{"formula": "Ta2N", "sg": "P-3m1", "case": "unsupported nanowire of diameter 0.44 nm with its axis along [10-10], made, wire stoichiometry Ta4N2, 6 atoms in the 1D unit cell, temperature 300 K, axial current flow", "xc": "PBEsol on rescaled r²SCAN geometries", "remark": "not checked against measurements; functionals differ widely on its moments", "ballistic conductance [G₀]": 4.90, "ballistic conductance per cross-sectional area [×10¹⁵ S/m²]": 2.54, "ratio to the bulk's ballistic conductance per area": 3.65, "ratio to the bulk's conductivity (at the same constant relaxation time)": 3.39}
{"formula": "Al3Hf", "sg": "I4/mmm", "case": "unsupported nanowire of diameter 0.79 nm with its axis along [110], made, tI8 D0₂₂ lattice, 16 atoms per period, as Al12Hf4, at 300 K, current parallel to the wire", "xc": "r²SCAN", "remark": "not checked against measurements; magnetic here, unlike the bulk, perhaps spuriously; another spin state competes; very sensitive to the Fermi level", "ballistic conductance (Fermi level shifted by -0.2 eV) [G₀]": 3.99, "ballistic conductance (Fermi level shifted by -0.1 eV) [G₀]": 3.25, "ballistic conductance (Fermi level shifted by +0.1 eV) [G₀]": 2.11, "ballistic conductance (Fermi level shifted by +0.2 eV) [G₀]": 2.32}
{"formula": "Pd2Al3", "sg": "P-3m1", "case": "unsupported nanowire of diameter 0.76 nm with its axis along [2-1-10], made, wire stoichiometry Al7Pd5, 12 atoms in the 1D unit cell, temperature 300 K, axial current flow", "xc": "PBEsol + non-self-consistent spin-orbit coupling on rescaled r²SCAN geometries", "remark": "not checked against measurements; partly reconstructed from the ideal cut", "ballistic conductance (Fermi level shifted by -0.2 eV) [G₀]": 2.67, "ballistic conductance (Fermi level shifted by -0.1 eV) [G₀]": 2.30, "ballistic conductance (Fermi level shifted by +0.1 eV) [G₀]": 3.33, "ballistic conductance (Fermi level shifted by +0.2 eV) [G₀]": 3.09}
{"formula": "Al3Ir", "sg": "P6_3/mmc", "case": "unsupported nanowire of diameter 0.92 nm with its axis along [10-10], made, wire stoichiometry Al24Ir8, 32 atoms in the 1D unit cell, temperature 300 K, axial current flow", "xc": "RPBE on rescaled r²SCAN geometries", "remark": "not checked against measurements; partly reconstructed from the ideal cut", "ballistic conductance [G₀]": 3.21, "ballistic conductance per cross-sectional area [×10¹⁵ S/m²]": 0.367, "ratio to the bulk's ballistic conductance per area": 1.44, "ratio to the bulk's conductivity (at the same constant relaxation time)": 0.683}
{"formula": "Ni2Al3", "sg": "P-3m1", "case": "free-standing 0.85 nm diameter [2-1-10] nanowire, 17 atoms per repeat, as Al10Ni7, 300 K, current along the wire", "xc": "RPBE on rescaled r²SCAN geometries", "remark": "not checked against measurements", "ballistic conductance (Fermi level shifted by -0.2 eV) [G₀]": 3.53, "ballistic conductance (Fermi level shifted by -0.1 eV) [G₀]": 3.31, "ballistic conductance (Fermi level shifted by +0.1 eV) [G₀]": 5.16, "ballistic conductance (Fermi level shifted by +0.2 eV) [G₀]": 4.85}
{"formula": "Os2Al3", "sg": "I4/mmm", "case": "unsupported nanowire of diameter 0.63 nm with its axis along [110], made, wire stoichiometry Al6Os4, 10 atoms in the 1D unit cell, temperature 300 K, axial current flow", "xc": "RPBE on rescaled r²SCAN geometries", "remark": "not checked against measurements; functionals differ widely on its moments", "ballistic conductance (Fermi level shifted by -0.2 eV) [G₀]": 2.83, "ballistic conductance (Fermi level shifted by -0.1 eV) [G₀]": 3.00, "ballistic conductance (Fermi level shifted by +0.1 eV) [G₀]": 3.63, "ballistic conductance (Fermi level shifted by +0.2 eV) [G₀]": 3.74}
{"formula": "Ru2Al3", "sg": "I4/mmm", "case": "unsupported nanowire of diameter 0.47 nm with its axis along [100], made, wire stoichiometry Al2Ru2, 4 atoms in the 1D unit cell, temperature 300 K, axial current flow", "xc": "RPBE on rescaled r²SCAN geometries", "remark": "not checked against measurements; functionals differ widely on its moments", "ballistic conductance (Fermi level shifted by -0.2 eV) [G₀]": 3.07, "ballistic conductance (Fermi level shifted by -0.1 eV) [G₀]": 3.25, "ballistic conductance (Fermi level shifted by +0.1 eV) [G₀]": 3.30, "ballistic conductance (Fermi level shifted by +0.2 eV) [G₀]": 2.63}
{"formula": "AuAl2", "sg": "Fm-3m", "case": "unsupported nanowire of diameter 0.83 nm with its axis along [100], made, wire stoichiometry Al12Au6, 18 atoms in the 1D unit cell, temperature 300 K, axial current flow", "xc": "r²SCAN", "remark": "not checked against measurements", "ballistic conductance [G₀]": 3.29, "ballistic conductance per cross-sectional area [×10¹⁵ S/m²]": 0.472, "ratio to the bulk's ballistic conductance per area": 0.643, "ratio to the bulk's conductivity (at the same constant relaxation time)": 0.344}